Computed values

crystal & space group & system & theory & remark & formation energy E_f [eV] \\
\hline
CaZrNb₂O₈ & C2 & neutral vacant oxygen site (site 3 of 4), 24-site supercell, all Δμ = 0 relative to the elemental phases & DFT-PBE & - & 5.64 \\
TaWS2Se2 & P-6m2 & neutral W vacancy, 24-atom cell, from the pure elements & PBE+D3(BJ) & - & 6.05 \\
InScO₃ & P6₃/mmc & neutral oxygen interstitial, 30-site supercell, all Δμ = 0 relative to the elemental phases & DFT-PBE & - & 1.37 \\
Hf₂N₂S & Immm & neutral vacant sulfur site, 25-site supercell, all Δμ = 0 relative to the elemental phases & MACE-MPA-0 (machine-learned potential) & - & 3.74 \\
Ni₂Al₅ & P6₃/mmc & neutral interstitial carbon atom, 28-atom host supercell, Al-rich regime & PET-OMat-S (machine-learned potential) & - & 1.56 \\
Al₁₀Sb₅PAs₄ & P1 & neutral vacant aluminum site (site 4 of 10), 40-site supercell, all Δμ = 0 relative to the elemental phases & WC & doubtful: it includes the strain energy of another functional's geometry & 2.86 \\
Ba₂ZrTiO₆ & Pmm2 & neutral oxygen interstitial, 40-site supercell, all Δμ = 0 relative to the elemental phases & MACE-MPA-0+D3(BJ) (machine-learned potential) & - & 1.15 \\
A15 V3Si & Pm-3n & neutral Si vacancy, 32-atom cell, Si-rich & AM05 & doubtful: it includes the strain energy of another functional's geometry & 5.48 \\
Al₄AsP₃ & P4̄3m & neutral arsenic on the phosphorus site, 32-site supercell, all Δμ = 0 relative to the elemental phases & DFT (r2SCAN) & doubtful: it includes the strain energy of another functional's geometry & 0.24 \\
TbYGa4 & P6/mmm & neutral Ga vacancy, 24-atom cell, from the pure elements & MACE-MPA-0 (machine-learned potential) & - & 1.42 \\
ZrCu5 & F-43m & neutral B interstitial, 24-atom cell, Zr-rich & DFT (LDA) & doubtful: it includes the strain energy of another functional's geometry & 1.03 \\
NbMoC₂ & Pmm2 & neutral vacant molybdenum site, 32-site supercell, all Δμ = 0 relative to the elemental phases & PET-OMAD-S (machine-learned potential) & - & 5.95 \\
TaWS₄ & P6̄m2 & neutral vacant tungsten site, 24-site supercell, all Δμ = 0 relative to the elemental phases & DFT (LDA) & doubtful: it includes the strain energy of another functional's geometry & 6.50 \\
CoNi3Si8 & Pm-3m & neutral Ni vacancy, 24-atom cell, from the pure elements & DFT (r2SCAN) & doubtful: it includes the strain energy of another functional's geometry & 2.81 \\
PbCdI4 & P3m1 & neutral I vacancy (site 1 of 4), 24-atom cell, from the pure elements & revPBE+D3(BJ) & - & 2.98 \\
WMoO₆ & Pc & neutral vacant oxygen site (site 1 of 6), 32-site supercell, all Δμ = 0 relative to the elemental phases & DFT (r2SCAN) & - & 4.35 \\